First-principles data

amorphous Si3N4 with 4.3 NH2 and 4.3 NH per nm², C atom (bonded to 3 H and In; one of 3 alike) of intact adsorbed InMe3, coverage 0.86 per nm² by r2SCAN+rVV10 (remark: one small patch, and a learned potential made the glass; the surface is metastable, as it has a lower form; at best metastable, as a reacted form is lower) => bond length C-H 1.09 Å, bond length C-In 2.19 Å, height above the adsorbate-free surface's top heavy atom 0.2 Å
Ir(111), with a quarter layer of O in fcc hollows (2×2), C atom (bonded to 2 H, O and C) of intact adsorbed EtOH, coverage 0.98 per nm² by r2SCAN+rVV10 => bond length C-H 1.09 Å, bond length C-O 1.46 Å, bond length C-C 1.50 Å, height above the adsorbate-free surface's top heavy atom 2.0 Å
bare a-InGaZnO$_{4}$ surface, C atom (bonded to 3 H and O) of intact adsorbed MeOH, surface concentration Γ = 0.86 nm⁻² by r2SCAN+rVV10 (remark: one small patch, and a learned potential made the glass) => bond length C-H 1.09 Å, bond length C-O 1.44 Å, height above the adsorbate-free surface's top heavy atom 1.3 Å
Mo(110) (clean surface), C atom (bonded to H, 2 C and Co; one of 5 alike) of intact adsorbed CoCp(CO)2, surface concentration Γ = 0.89 nm⁻² by r2SCAN+rVV10 => bond length C-H 1.08 Å, bond length C-C 1.43 Å, bond length C-Co 2.09 Å, height above the adsorbate-free surface's top heavy atom 3.4 Å
α-cristobalite SiO2(101) with 4.9 single silanols per nm², C atom (in C4H9AlO; bonded to 2 H and Al) of the adsorbed product of the step O-AlMe(OiPr)* + H → O-Al(OiPr)(CH2)* + H2 (earlier: AlMe2(OiPr) monomer binds at O-H and loses Me as CH4), coverage 0.61 per nm² by r2SCAN+rVV10 (remark: the product may have lower forms) => bond length C-H 1.09 Å, bond length C-Al 1.93 Å, height above the adsorbate-free surface's top heavy atom 2.3 Å
bare Si(100) in the p(2×2) buckled-dimer reconstruction, C atom (bonded to 3 H and N; one of 2 alike) of intact adsorbed SiH3(NMe2), surface concentration Γ = 0.85 nm⁻² by r2SCAN+rVV10 (remark: at best metastable, as a reacted form is lower) => bond length C-H 1.09 Å, bond length C-N 1.49 Å, height above the adsorbate-free surface's top heavy atom 2.3 Å
Ru(0001) (clean surface), C atom (bonded to H and C, and to 3 Ru of the surface; one of 2 alike) of intact adsorbed C2H2, surface concentration Γ = 0.99 nm⁻² by r2SCAN+rVV10 => bond length C-H 1.09 Å, bond length C-C 1.42 Å, shortest bond length C-Ru (to the surface) 2.17 Å, longest bond length C-Ru (to the surface) 2.18 Å, height above the adsorbate-free surface's top heavy atom 1.6 Å
TiN(111), with a full layer of O in the places of the next N, and H on one O in three, C atom (in C5H9N2, which has no bond to the surface; bonded to H and 2 N) of reacted 1,3-dimethylimidazol-2-ylidene (turned into C5H9N2 (with H from the slab, with no bond to the surface)), coverage 1.08 per nm² by r2SCAN+rVV10 (remark: an idealized termination; other products may be lower) => bond length C-H 1.08 Å, bond length C-N 1.33 Å, height above the adsorbate-free surface's top heavy atom 2.5 Å
hydroxylated MgO(111) surface with 13.1 bridging OH groups per nm², C atom (in C6H6N; bonded to H and 2 C; one of 5 alike) of the adsorbed product of the step OH* + aniline → NHPh* + H2O, surface concentration Γ = 1.09 nm⁻² by r2SCAN+rVV10 (remark: the product may have lower forms) => bond length C-H 1.09 Å, shortest bond length C-C 1.38 Å, longest bond length C-C 1.42 Å, height above the adsorbate-free surface's top heavy atom 2.6 Å
hydroxylated m-HfO$_{2}$($\bar{1}$11) with terminal and bridging OH coverages of 2.3 and 2.3 nm⁻², C atom (in C8H13HfO; bonded to 3 H and O) of the adsorbed product of the step O-H* + Hf(MeCp)2Me(OMe) → O-Hf(MeCp)Me(OMe)* + MeCpH, surface concentration Γ = 0.76 nm⁻² by r2SCAN+rVV10 (remark: the product may have lower forms) => bond length C-H 1.09 Å, bond length C-O 1.43 Å, height above the adsorbate-free surface's top heavy atom 1.3 Å
hydroxylated α-Al$_{2}$O$_{3}$(0001) (15.3 bridging OH/nm²), C atom (in C9H21O3Ti; bonded to H, O and 2 C; one of 3 alike) of the adsorbed product of the step O-H* + Ti(OiPr)4 → O-Ti(OiPr)3* + iPrOH, surface concentration Γ = 0.73 nm⁻² by r2SCAN+rVV10 (remark: the product may have lower forms) => bond length C-H 1.10 Å, bond length C-O 1.42 Å, bond length C-C 1.52 Å, height above the adsorbate-free surface's top heavy atom 3.3 Å
bare (10$\bar{1}$0) face of AlN, C atom (bonded to 3 H and Si; one of 3 alike) of intact adsorbed SiMe3(NMe2), surface concentration Γ = 1.08 nm⁻² by r2SCAN+rVV10 (remark: at best metastable, as a reacted form is lower) => bond length C-H 1.09 Å, bond length C-Si 1.86 Å, height above the adsorbate-free surface's top heavy atom 2.8 Å
bare (110) face of RuAl, C atom (bonded to 3 H and Si; one of 2 alike) of intact adsorbed SiMe2Cl2, surface concentration Γ = 1.00 nm⁻² by r2SCAN+rVV10 (remark: at best metastable, as a reacted form is lower) => bond length C-H 1.09 Å, bond length C-Si 1.84 Å, height above the adsorbate-free surface's top heavy atom 3.7 Å
hydroxylated anatase TiO$_{2}$(001) surface (4.7 terminal OH/nm²), C atom (in C4H12N, which has no bond to the surface; bonded to 2 H and 2 C; one of 2 alike) of reacted BuNH2 (turned into C4H12N (with H from the slab, with no bond to the surface)), surface concentration Γ = 0.78 nm⁻² by r2SCAN+rVV10 (remark: the real surface's full reconstruction is left out; other products may be lower) => bond length C-H 1.10 Å, shortest bond length C-C 1.52 Å, longest bond length C-C 1.53 Å, height above the adsorbate-free surface's top heavy atom 2.2 Å
gaseous tris(acetylacetonato)gallium (Ga(acac)3), C atom (bonded to H and 2 C; one of 3 alike), molecule in vacuo by r2SCAN+rVV10 => bond length C-H 1.08 Å, bond length C-C 1.40 Å
clean C54-TiSi$_{2}$(001), C atom (bonded to H, N and C, and to Si of the surface) of intact adsorbed pyrrole, surface concentration Γ = 0.64 nm⁻² by r2SCAN+rVV10 (remark: the thin slab distorts; the surface is metastable, as it has a lower form) => bond length C-H 1.10 Å, bond length C-N 1.51 Å, bond length C-C 1.53 Å, bond length C-Si (to the surface) 1.96 Å, height above the adsorbate-free surface's top heavy atom 1.9 Å
clean Si-Co-Si trilayer-terminated CoSi$_{2}$(111), C atom (in C4H10AlO; bonded to 3 H and C; one of 2 alike) of reacted AlMe2(OiPr) (split into C4H10AlO (on Co and Si) and CH3 (on Si)), surface concentration Γ = 0.91 nm⁻² by r2SCAN+rVV10 (remark: other products may be lower) => bond length C-H 1.09 Å, bond length C-C 1.51 Å, height above the adsorbate-free surface's top heavy atom 3.6 Å